Formula  Symmetry  Theory  Result
monoclinic Sr2Ag2Sn3  C2/m  r2SCAN  formation energy from the elements -0.39 eV per atom
tetragonal La2Ir3ZnSb4  P-4m2  r2SCAN  unscreened plasma frequency 3.96 eV; √⟨v_F²⟩ 5.54 ×10⁵ m/s; ρ0λ product 18.5 ×10⁻¹⁶ Ω m²; lowest Drude plasma frequency 2.54 eV; maximum plasma frequency 4.51 eV; product of bulk resistivity and mean free path (ρ0λ) along the optimal axis 14.8 ×10⁻¹⁶ Ω m²
monoclinic BaSb2S4  P2_1/c  r2SCAN+rVV10  bulk modulus 33 GPa
BiInTeO6  P-31c  r2SCAN  per-atom electron population of the occupied Bi(6s) states 1.8; band center ε_6s − E_VBM of occupied Bi states -8.28 eV; per-atom electron population of the occupied Bi(6p) states 1.2; band center ε_6p − E_VBM of occupied Bi states -4.19 eV; per-atom electron population of the occupied In(5s) states 0.5; band center ε_5s − E_VBM of occupied In states -5.48 eV